Simulation summary

DFT-PBE gives CaMgF4 (P4/mmm) a static dielectric constant of 14.

Experiment gives SrS (Fm-3m) a static permittivity of 9.4. DFT-PBE predicts that rock-salt SrS has a static dielectric constant of 12.

DFT-PBEsol predicts that SnGe₂N₄ (P2₁/m) (remark: doubtful) has a static dielectric constant of 13.

DFT-PBE gives RbO₃Cl (R3m) a static dielectric constant of 6.